Within RPBE//r2SCAN+rVV10, a neutral C atom on N's site in GaN(11-20) clean surface (1.14 nm² slab cell) (remark: r2SCAN+rVV10 missed its lab check) is found to have a segregation energy from the fifth atomic layer to the top atomic layer (negative if favourable) of -0.78 eV, a segregation energy from the fifth atomic layer to the second atomic layer (negative if favourable) of -0.36 eV, a third-atomic-layer segregation energy referenced to the fifth atomic layer (negative if exothermic) of -0.14 eV and a segregation energy from the fifth atomic layer to the fourth atomic layer (negative if favourable) of -0.19 eV. A Co atom (in C6H5CoO; bonded to 6 C, and to 3 W of the surface) of the adsorbed product of the step CoCp(CO)2 → Co(C5H5)(CO)* + CO* on bare W(110) (coverage 0.88 per nm²) was studied in RPBE ΔSCF on r2SCAN+rVV10 geometries (remark: not checked against measurements; the product may have lower forms; less sure for a transition metal in a compound), where its core-level Co 2p3/2 binding-energy shift (relative to Co bonded to 7 C in gaseous CoCp(CO)2, after adding the adsorbate-free surface's work function) equals -2.63 eV.